## WTi3C4 [I4/mmm]
DFT-LDA results
calculated energy gap: 0.0 eV